r²SCAN gives an O vacancy with added 2 F near the interface of amorphous SiO2 on amorphous InGaZnO4 (model 2) (0.4 Å into the amorphous SiO2 from interface 1) (remark: one site in one model; includes a wider rearrangement of the stack; not checked against measurements) an E_b (positive = bound) vs. 2 isolated interstitial F atoms 5.4 Å into a-SiO2, E_F at the VBM of a-InGaZnO4 of 5.13 eV, an energy gained by binding 2 separate interstitial F atoms from 5.4 Å into a-SiO2 (positive if bound), E_F at the middle of the a-InGaZnO4 band gap of 6.61 eV and an energy gained by binding 2 separate interstitial F atoms from 5.4 Å into a-SiO2 (positive if bound), E_F at the bottom of the a-InGaZnO4 conduction band of 5.93 eV.